First-principles data

r2SCAN-D4//ωB97X-D3(BJ) run on ligand-exchange intermediate for Ir(CH3)F5(g) + Al(CH3)3(g) → Ir(CH3)2F4(g) + Al(CH3)2F(g), quartet, whose only reacting bonds are the old Ir-F and the new Al-F (remark: not checked against measurements; strong spin-orbit coupling is left out) finished: enthalpy at 298 K with respect to the infinitely separated reactants = -256.5 kJ/mol
ωB97M-V//ωB97X-D3(BJ) run on product complex of the gas-phase abstraction WH2Cp2 + O → WHCp2 + OH, triplet (remark: not checked against measurements; strong spin-orbit coupling is left out) finished: enthalpy at 298 K with respect to the infinitely separated reactants = -348.8 kJ/mol
PBE0-D3(BJ)//ωB97X-D3(BJ) run on pre-reaction complex of the gas-phase insertion MoF5 + SiF2 → Mo(SiF3)F4, doublet (remark: not checked against measurements) finished: enthalpy at 298 K with respect to the infinitely separated reactants = -57.0 kJ/mol
PW6B95-D3(BJ)//ωB97X-D3(BJ) run on product complex of the gas-phase reaction Ru(cyclo[CHCHCHCHN])(EtCp) + Si(NH2)4 → Ru(cyclo[CHCHCHCHN])(NHSi(NH2)3) + EtCpH, singlet; second reactant: a molecular model of an amino group; surface modeled: silicon nitride; EtCpH: 1-ethylcyclopentadiene (remark: not checked against measurements) finished: enthalpy at 298 K with respect to the infinitely separated reactants = 161.3 kJ/mol
r2SCAN-D4//ωB97X-D3(BJ) run on pre-reactive complex for the protonolysis reaction VCl4 + N2H4 → V(NH2NH)Cl3 + HCl in the gas phase, doublet (remark: not checked against measurements) finished: enthalpy at 298 K with respect to the infinitely separated reactants = -85.8 kJ/mol
r2SCAN-D4//ωB97X-D3(BJ) run on the product complex of the gas-phase protolysis NiCp2 + HBr → NiCpBr + CpH, triplet (remark: not checked against measurements) finished: enthalpy at 298 K with respect to the infinitely separated reactants = -35.9 kJ/mol
PW6B95-D3(BJ)//ωB97X-D3(BJ) run on product-complex minimum on the gas-phase potential energy surface for the protolysis MoH(O)2Br + H2 → MoH2(O)2 + HBr, singlet (remark: not checked against measurements) finished: enthalpy at 298 K with respect to the infinitely separated reactants = 112.7 kJ/mol
r2SCAN-D4//ωB97X-D3(BJ) run on reactant complex of the gas-phase abstraction Cu(P(CH3)3)Cp + NH2 → Cu(P(CH2)(CH3)2)Cp + NH3, doublet (remark: not checked against measurements) finished: enthalpy at 298 K with respect to the infinitely separated reactants = -99.5 kJ/mol
r2SCAN-D4//ωB97X-D3(BJ) run on intermediate of the gas-phase ligand exchange Rh(MeCp)(chd) + AlCl3 → Rh(chd)Cl + Al(MeCp)Cl2, singlet, with both the old and the new bonds; chd: 1,3-cyclohexadiene (remark: not checked against measurements) finished: enthalpy at 298 K with respect to the infinitely separated reactants = -43.8 kJ/mol
ωB97M-V//ωB97X-D3(BJ) run on pre-reactive complex for the protonolysis reaction TiF4 + CH3SH → Ti(CH3S)F3 + HF in the gas phase, singlet (remark: not checked against measurements) finished: enthalpy at 298 K with respect to the infinitely separated reactants = -35.0 kJ/mol
r2SCAN-D4//ωB97X-D3(BJ) run on reactant complex of the gas-phase ligand exchange ScCp3 + AlCl3 → ScCp2Cl + AlCpCl2, singlet (remark: not checked against measurements) finished: enthalpy at 298 K with respect to the infinitely separated reactants = -112.0 kJ/mol
ωB97M-V//ωB97X-D3(BJ) run on reactant complex of the gas-phase protolysis Ti(N(CH3)2)2Cl2 + N2H4 → Ti(N(CH3)2)2(NH2NH)Cl + HCl, singlet (remark: not checked against measurements) finished: enthalpy at 298 K with respect to the infinitely separated reactants = -62.4 kJ/mol